Simulation summary

Formula, Symmetry, System, Theory, e²qQ/h of ⁷³Ge [MHz], Atomic spin population (Voronoi partitioning) [electrons]
rutile GeO2, P42/mnm, "N on O's site next to Si on Ge's site, charge 0, spin 1/2, about C2v symmetry, nucleus: Ge with 6 O at 1.88 to 1.93 Å, 4.41 Å from the atom with the most spin", r²SCAN on HSE06 geometries, 16.2, -0.001